First-principles data

crystal	space group	functional	result
RbEuSb	P4/nmm	r2SCAN+rVV10	E_f -0.92 eV/atom
monoclinic Ag5Ga4Sn	C2/m, #12	r²SCAN	EFG tensor eigenvalue V_zz for Sn -10.4 ×10²¹ V/m²; Sn-site field-gradient asymmetry parameter 0.64
hexagonal HfTi5Al3	P63/mcm, #193	r²SCAN	single-crystal elastic constant C11 221 GPa; single-crystal elastic constant C12 97.0 GPa; single-crystal elastic constant C13 42.2 GPa; single-crystal elastic constant C33 216 GPa; single-crystal elastic constant C44 74.0 GPa
hexagonal Nb2Mn3Pt	P63/mmc, #194	r²SCAN	ω_p 1.62 eV; √⟨v_F²⟩ 1.49 ×10⁵ m/s; ρλ 30.3 ×10⁻¹⁶ Ω m²; minimum unscreened plasma frequency 1.58 eV; Drude plasma energy (maximum over directions) 1.70 eV; resistivity–mean free path product along the best axis 28.6 ×10⁻¹⁶ Ω m²